First-principles data

| Compound | Case | Functional | Remark | DW width 2ξ from tanh fit [Å] |
|---|---|---|---|---|
| the 180° domain wall on (100) in tetragonal BaTiO3 | with a and b clamped to SrTiO3 | r2SCAN+rVV10 | this method missed its lab check | 2.2 |
| 180° domain wall on (11-20) in R3c LiNbO3 | Y wall, +2% biaxial strain perpendicular to the polar axis | r2SCAN+rVV10 | - | 2.6 |